MoCl5 adsorbed on non-crystalline SiO2 with an areal fluorine density of 4.1 atoms nm⁻² (1.45 nm² cell) was studied in transition-state theory on r2SCAN+rVV10 (remark: not checked against measurements; one patch of a glass that a learned potential made; the slab has a lower form), where its Arrhenius activation energy of molecular desorption (250 °C) equals 0.56 eV, its log10 of the prefactor of molecular desorption in s⁻¹ (250 °C) equals 17.2, its log10 of the rate constant of molecular desorption in s⁻¹ (150 °C) equals 10.5, its log10 of the rate constant of molecular desorption in s⁻¹ (250 °C) equals 11.8 and its log10 of the rate constant of molecular desorption in s⁻¹ (350 °C) equals 12.7.